r2SCAN+rVV10 predicts that tetragonal Cl₄GeTl₂ in I4/mmm has an electron effective mass of 0.31 m_0. r2SCAN+U gives monoclinic FeO₆SrTe in C2 a net magnetization of 0.44 μ_B/atom. r2SCAN shifted to the HSE06 gap gives orthorhombic ordered Sn₀.₅Ge₀.₅O₂ in Cmmm a refractive index in the long-wavelength limit of 1.94, an electronic dielectric constant of 3.77, a n at 589 nm of 1.98, a long-wavelength Δn of 0.077, a 589 nm birefringence of 0.074 and an Abbe value of 36. r2SCAN gives LiSiBS4 in I-4 a conduction-band effective mass parallel to the ab plane of 0.58 m_0 and a me* along c of 0.37 m_0.